formula, case, theory, remark, result
"missing O atom with H added, near the boundary of amorphous HfO2 on amorphous InGaZn4O7", 0.1 Å into the amorphous InGaZn4O7 from interface 2, HSE06 hybrid DFT, one site in one model; one charge is only metastable; the glass itself may hold the carrier; the passivant doesn't stay bonded at the defect; includes a wider rearrangement of the stack; its depth differs with its charge; this method missed its lab check, (+3/+1) charge transition level above the a-InGaZn4O7 VBM 2.93 eV
(101) surface of α-cristobalite SiO2 with a single-silanol density of 4.9 nm⁻², "C atom (in a molecule with no bond to the surface; bonded to 2 H, N and C; one of 3 alike) of intact adsorbed NEt3, coverage 0.61 per nm²", HSE06 ΔSCF on r2SCAN+rVV10 geometries, "its lab check passed, but had no case like this", binding energy E_b of the carbon 1s level with respect to the vacuum level of the surface without adsorbates (calibrated to one measured line) 291.56 eV
p-OSG (SiCOH) with 2 CH3 per 3 Si (cell composition Si27C18O45H54), "one CO2 molecule, at one cell's bottleneck, centred 2.5 Å from the nearest atom of the undisturbed glass, closest contact O to H 2.64 Å", r2SCAN+rVV10, "not checked against measurements; the glass is a bond-switching model; one of the path's saddles is unconfirmed, so the barrier may be too low", "percolation barrier for permeation through the glass, measured from the free gas -0.27 eV; bottleneck energy of the easiest diffusion path through the glass, relative to the most stable site 0.14 eV; zero-point energy (ZPE) correction to the energy barrier for permeation 0.01 eV"
tetragonal BaTiO3(001) thin film (space group P4mm) with gold (001) top and bottom electrodes shorted together, "17 cation planes thick, ending in BaO, fcc Au strained to fit the film, abrupt single-domain model", RPBE on r2SCAN+rVV10 geometries, not checked against measurements, "E_⊥ in the film (normal to the film plane, negative if opposing P) -1.5 MV/cm"
non-crystalline In–Ga–Zn oxide with [In]:[Ga]:[Zn] = 1:3:2, "Zn atom (neighbours O at 1.96, 2.00 and 2.00 Å; H at 1.69 and 2.07 Å; nearest metal Ga at 2.94 Å; 1.69 Å from the defect) at an O vacancy holding two H (charge 0; as two H on metals; the missing O was bonded to 1 In, 1 Ga and 2 Zn; nearest metals Zn at 1.7 Å, Ga at 1.9 Å, Zn at 2.3 Å, In at 2.4 Å and Zn at 3.5 Å)", r2SCAN meta-GGA, such values missed their lab check; a learned potential made the glass, QCC C_Q for Zn-67 -9.5 MHz; EFG asymmetry parameter η 0.67
an O vacancy near the interface of Al2O3 on GaN(0001), "1.1 Å into the amorphous Al2O3 from interface 2, the N face, (000-1), of GaN against Al2O3, at a site bonded to 3 Al", r2SCAN meta-GGA, one site in one model; the defect moves or rebonds away from this site; not converged with the cell's size; the same calculation in HSE06 missed its lab check, "disproportionation energy U_eff for 2 D^q → D^(q+1) + D^(q−1), q = -1 0.35 eV"
PF adsorbed on Si-terminated PtSi(011) (axes b < a < c), -, RPBE//rev-vdW-DF2, the same calculation in rev-vdW-DF2 missed its lab check, "ΔE_f (vs. HF(g), PH3(g), H2(g)) -0.17 eV"
the gas-phase reaction MoOCl4 + cyclo[OSiH2OSiH2OSiH2] → MoO(OSiH2OSiH2OSiH2Cl)Cl3, second reactant: a molecular model of a siloxane ring of three Si; surface modeled: silica, ωB97X-D3(BJ), "the new group bends back onto the metal, which a surface may not allow", "ΔS_r(T = 298 K, P = 1 bar) -165.0 J/(mol K); change in zero-point energy on reaction 4.1 kJ/mol"
"HfO2(-111) (monoclinic, hydroxylated, 2.3 terminal OH nm⁻² + 2.3 bridging OH nm⁻²)", "O atom (in CH3O3S; bonded to S) of reacted MeSO3H (split into CH3O3S (on Hf) and H (on O)), coverage 0.76 per nm²", HSE06 ΔSCF on r2SCAN+rVV10 geometries, "its lab check passed, but had no case like this; other products may be lower", binding energy E_b of the oxygen 1s level with respect to the vacuum level of the surface without adsorbates (calibrated to one measured line) 536.82 eV; O 1s binding energy shift relative to the substrate peak 1.62 eV
B at the Σ3 (111)[1-10] symmetric tilt grain boundary (coherent twin) in fcc Rh, 1.33 solute atoms per nm², r2SCAN meta-GGA, this method missed its lab check; the solute's site lies off the boundary plane, "min. E_seg, E(most stable segregation site) − E(most stable site in bulk Rh) 0.01 eV"
bixbyite indium oxide, "substitutional tin impurity at the indium site (SnIn), charge +1, on the In site with 6 O at 2.18 Å", r2SCAN meta-GGA, -, mean QTAIM charge q(O) of 6 atoms 2.1 Å from the centre of the defect -1.29 e; mean QTAIM charge q(In) of 6 atoms 3.4 Å from the centre of the defect 1.93 e; mean QTAIM charge q(In) of 3 atoms 3.8 Å from the centre of the defect 1.93 e
a free-standing (001) film of 13 cation layers cut from rutile (P42/mnm) GeO2, bare, r2SCAN+rVV10, not checked against measurements, average nearest-neighbour bond length in cation plane 7 counted inwards from the surface (mean of upper and lower faces) 1.886 Å